First-principles data

Task: estimate the transition-state theory on HSE06-D3(BJ)//r2SCAN+rVV10 with a ωB97M-V cluster correction result for the reaction O-H* + SnCl4 → O-SnCl3* + HCl (first ligand exchange) on α-cristobalite SiO2(101) with a single-silanol surface concentration of 4.9 × 10¹⁴ cm⁻² (calculated in a cell of 1.63 square nanometers) (remark: r2SCAN+rVV10 missed its lab check on barriers).
Answer: log10 of the rate constant of crossing the barrier in s⁻¹ (from the adsorbed state, 300 °C) 4.6 and log10 of the rate constant of crossing the barrier in s⁻¹ (from the adsorbed state, 400 °C) 5.7